| formula | symmetry | case | method | theoretical smallest direct gap [eV] | experiment |
|---|---|---|---|---|---|
| zinc metatitanate | #33 | (001)-plane biaxial strain: +3% | HSEsol | 4.397 | unstrained ZnTiO3 (R-3): band gap = 3.1 eV |